Computed values

| crystal | case | theory | remark | result |
|---|---|---|---|---|
| single Cd atom on freestanding monolayer 1H-WS2 with one W and its six coordinating S atoms removed | at the relaxed adatom position | r2SCAN+rVV10 | this method missed its lab check | perpendicular distance from the mid-plane of the sheet 0.00 angstrom |
| one N atom on free-standing monolayer 1H-WS2 with two S vacancies, one in each face and as close as they can be | where it lands | r2SCAN+rVV10 | - | perpendicular distance to the sheet mid-plane 0.60 angstrom; Bader charge on N -1.38 e; local moment of N in the PAW sphere 0.03 μ_B; minimum interatomic distance d_min between guest nitrogen and the sheet's tungsten 1.94 angstrom; maximum atomic displacement in the sheet 0.26 angstrom; net spin moment 1 μ_B |
| single Ta atom on unsupported pristine trigonal-prismatic (1H) monolayer WSe2 at 4% equibiaxial tensile strain | at the lowest-energy site | r2SCAN+rVV10 | - | perpendicular distance from the mid-plane of the sheet 0.00 angstrom; Bader charge of Ta 1.42 e; Hirshfeld-partitioned spin magnetization on Ta 0.16 μ_B; net magnetic moment (spin) 1 μ_B; shortest Ta-Se distance 2.55 angstrom; shortest Ta-W distance 2.63 angstrom |
| one He atom on free-standing monolayer 1H-MoS2 with a hole of one ring (three Mo and three S columns) | translocation transition state | r2SCAN+rVV10 | - | perpendicular distance to the sheet mid-plane 1.14 angstrom; radial distance from the surface normal through the defect centre 0.05 angstrom; Bader charge on He -0.02 e; minimum interatomic distance d_min between guest helium and the sheet's molybdenum 3.80 angstrom; minimum interatomic distance d_min between guest helium and the sheet's sulfur 3.45 angstrom; aperture widening (mean in-plane retreat of the nearest Mo atoms from the guest) 0.01 angstrom |
| lone strontium atom on a free-standing one-layer 1T-HfS2 membrane with two S vacancies, one in each face and as near each other as possible | at the relaxed adatom position | r2SCAN+rVV10 | this method missed its lab check | perpendicular distance from the mid-plane of the sheet 2.90 angstrom |
| isolated S atom on free-standing 1L h-BN with a hexagonal six-atom pore whose 6 rim atoms are each bonded to one H | at a site where it displaces an atom of the sheet | r2SCAN+rVV10 | bonds of the sheet break open | perpendicular distance to the sheet mid-plane 1.60 angstrom; radial distance from the surface normal through the defect centre 1.57 angstrom; minimum interatomic distance d_min between guest sulfur and the sheet's hydrogen 1.34 angstrom; minimum interatomic distance d_min between guest sulfur and the sheet's boron 1.85 angstrom |
| lone rhenium atom on a free-standing one-layer 1T-ZrS2 membrane with two S vacancies, one in each face and as near each other as possible | at the transition state for crossing the sheet | r2SCAN+rVV10 | - | perpendicular distance from the mid-plane of the sheet 0.07 angstrom; Bader charge of Re -0.45 e; shortest Re-S distance 2.37 angstrom; shortest Re-Zr distance 2.44 angstrom; distortion energy of the sheet 1.71 eV |
| atomic F (one atom) on free-standing graphene with a single-ring hexavacancy lined by 6 N atoms in place of its rim carbons | atom at the site where it lands | r2SCAN+rVV10 | - | perpendicular distance to the sheet mid-plane 1.70 angstrom; Bader charge on F -0.58 e; local moment of F in the PAW sphere 0.06 μ_B; minimum interatomic distance d_min between guest fluorine and the sheet's carbon 1.48 angstrom; maximum atomic displacement in the sheet 0.45 angstrom; net spin moment 1 μ_B |
| single Na atom on unsupported pristine trigonal-prismatic (1H) monolayer WSe2 at 4% equibiaxial tensile strain | at the transition state for crossing the sheet | r2SCAN+rVV10 | - | perpendicular distance from the mid-plane of the sheet 0.06 angstrom; Bader charge of Na 0.79 e; Hirshfeld-partitioned spin magnetization on Na 0.00 μ_B; net magnetic moment (spin) 1 μ_B; shortest Na-W distance 2.52 angstrom; shortest Na-Se distance 2.52 angstrom |
| one Ta atom on free-standing pristine monolayer h-BN, at 4% biaxial tension | at the transition state for crossing the sheet | r2SCAN+rVV10 | - | perpendicular distance from the mid-plane of the sheet 0.64 angstrom; Bader charge of Ta 1.57 e; Hirshfeld-partitioned spin magnetization on Ta 0.89 μ_B; net magnetic moment (spin) 1 μ_B; shortest Ta-N distance 1.97 angstrom; shortest Ta-B distance 2.05 angstrom |
| one In atom on free-standing pristine monolayer h-BN, at 4% biaxial tension | at the transition state for crossing the sheet | r2SCAN+rVV10 | - | perpendicular distance from the mid-plane of the sheet 0.66 angstrom; Bader charge of In 1.12 e; Hirshfeld-partitioned spin magnetization on In 0.12 μ_B; net magnetic moment (spin) 1 μ_B; shortest In-N distance 2.09 angstrom; shortest In-B distance 2.13 angstrom |
| system of one Si atom and a single unsupported 1H-WSe2 sheet without defects | translocation transition state | r2SCAN+rVV10 | bonds of the sheet break open; new bonds form within the sheet | perpendicular distance to the sheet mid-plane 0.52 angstrom; Bader charge on Si 1.03 e; local moment of Si in the PAW sphere 0.00 μ_B; minimum interatomic distance d_min between guest silicon and the sheet's selenium 2.23 angstrom; minimum interatomic distance d_min between guest silicon and the sheet's tungsten 2.32 angstrom; maximum atomic displacement in the sheet 1.28 angstrom |
| one N atom on free-standing monolayer h-BN with a divacancy | translocation transition state | r2SCAN+rVV10 | bonds of the sheet break open; the top is no saddle, but the path's highest minimum; changing places with one of the sheet's atoms may be far easier | perpendicular distance to the sheet mid-plane 0.25 angstrom; Bader charge on N -1.59 e; local moment of N in the PAW sphere 0.61 μ_B; minimum interatomic distance d_min between guest nitrogen and the sheet's boron 1.40 angstrom; maximum atomic displacement in the sheet 0.49 angstrom; strain energy of the sheet 0.77 eV |
| one Ca adatom on free-standing monolayer 1H-MoS2 with a 21.8° pentagon-heptagon tilt boundary containing Mo-Mo bonds | at the transition state for crossing the sheet | r2SCAN+rVV10 | the saddle is unconfirmed | perpendicular distance from the mid-plane of the sheet 0.00 angstrom; Bader charge of Ca 1.10 e; Hirshfeld-partitioned spin magnetization on Ca 0.07 μ_B; net magnetic moment (spin) 0.0 μ_B; shortest Ca-Mo distance 2.51 angstrom; shortest Ca-S distance 2.60 angstrom |
| one C atom on unsupported pristine single-layer graphene | translocation transition state | r2SCAN+rVV10 | bonds of the sheet break open; changing places with one of the sheet's atoms may be far easier; changing places with one of the sheet's atoms is probably far easier | perpendicular distance to the sheet mid-plane 0.00 angstrom; Bader charge on C -0.73 e; local moment of C in the PAW sphere 0.00 μ_B; shortest distance from the guest C to the sheet's C 1.30 Å; maximum atomic displacement in the sheet 0.98 angstrom; strain energy of the sheet 8.47 eV |
| one Mn atom on free-standing pristine monolayer 1H-WSe2, at 6% biaxial tension | at the transition state for passing through | r2SCAN+rVV10 | - | perpendicular distance from the mid-plane of the sheet 1.95 angstrom; Bader charge of Mn 0.83 e; Hirshfeld-partitioned spin magnetization on Mn 3.93 μ_B; net magnetic moment (spin) 3 μ_B; shortest Mn-Se distance 2.28 angstrom; shortest Mn-W distance 2.48 angstrom |